Calculated properties

According to HISS, Cd3 Hg1 Te6 Zn2 (space group Cm) ((100)-plane biaxial strain: +3%) has an average volume per atom of 33.2 A^3/atom. According to rev-vdW-DF2, C1 Nb1 Sn1 Ta1 (space group P-3m1) (cell parameters taken from VNbCSn) has an average DOS within approximately ±0.2 eV of the Fermi level of 0.383 states/eV per atom. At the PET-OMAD-S (machine-learned potential) level, N2 S1 Sc3 (space group Immm) shows an E$_{form}$ of -1.96 eV/atom. According to PBEsol, ordered K$_{0.75}$Rb$_{0.25}$Br (space group Cmmm) has a calculated direct band gap of 4.289 eV. According to r²SCAN+D3(BJ), B1 Be2 F2 O3 Rb1 (space group R32) (remark: without LO-TO splitting) has an ω$_{max}$(Γ) of 1309 cm^-1. According to PET-OMat-S+D3(BJ) (machine-learned potential), P1 Rb1 Zn1 (space group P6$_3$/mmc) has a VRH shear modulus G of 24.33 GPa, a VRH Young's modulus of 60.17 GPa, a second-order elastic constant C$_{11}$ of 102.2 GPa, a second-order elastic constant C$_{12}$ of 29.85 GPa, a second-order elastic constant C$_{13}$ of 11.92 GPa and a second-order elastic constant C$_{33}$ of 53.53 GPa. At the BEEF-vdW level, Mg1 Sc1 Y1 (space group I4mm) shows an average band velocity magnitude at E$_F$ of 1.708 10⁵ m/s. According to TASK, F6 Ga1 Y1 (space group Fm-3m) ((001)-plane biaxial strain: +1%) has a calculated band-gap energy of 9.89 eV. At the HSE06 level, Cr1 O2 Sb2 Te3 (space group I4/mmm) (cell parameters taken from Sb$_2$CrO$_2$Se$_3$) shows a net magnetization of 0.40 μ_B/atom. According to r²SCAN+SOC, MnRuPdAl (space group F-43m) (remark: not the ground state) has an average DOS within approximately ±0.2 eV of the Fermi level of 0.457 states/eV per atom, a maximum spin magnetic moment on a single atom of 3.728 μB and a largest single-atom μ$_{orb}$ (magnitude) of 0.033 μB. At the PET-MAD-S 1.6 (machine-learned potential) level, As3 B7 P2 Sb2 (space group R3m) ((11-20)-plane biaxial strain: +1.2%) shows a lowest q = 0 optical phonon frequency ν$_{opt}$ (minus sign if imaginary) of 63.37 cm^-1. At the PBEsol level, Ca6 Se8 Zr1 (space group Fm-3m) (P = 4 GPa) shows an average volume per atom of 24.4 A^3/atom.